According to optPBE-vdW, HfSn2S6 (R-3) has a volume of 24 A^3/atom.

According to DFT-PBEsol, Ba3Ca (Fm-3m) has a volume of 53 A^3/atom.

According to DFT (r2SCAN), YFe2Ge2 (I4/mmm) (remark: doubtful: it relaxed to a cell whose proportions differ from the given one's by over 8%) has a volume of 17 A^3/atom.

At the WC level, Y2HfZrSb2 (Immm) shows a volume of 24 A^3/atom.

According to DFT (LDA), CsNaGe2H6 (Pm) has a volume of 17 A^3/atom.

At the SevenNet-l3i5 (machine-learned potential) level, CeCoSi3 (Fmm2) shows a volume of 16 A^3/atom.

At the DFT (r2SCAN) level, Be3MgSeTe3 (R3m) shows a volume of 24 A^3/atom.

According to PET-MAD-S 1.6 (machine-learned potential), Hf2ZrGa3Al6 (Fmmm) (under biaxial strain of -0.8% in the (001) plane) has a volume of 17 A^3/atom.

At the DFT (LDA) level, W2NiAl3 (R-3m) shows a volume of 13 A^3/atom.

According to DFT-PBEsol, Cu2Ga2Ge (P-3m1) has a volume of 15 A^3/atom.

According to hybrid DFT (HSE06), Mn6Zn2CN (Fm-3m) has a volume of 13 A^3/atom.

At the PET-OMat-S (machine-learned potential) level, BaCaZnP2 (Cmc2_1) shows a volume of 25 A^3/atom.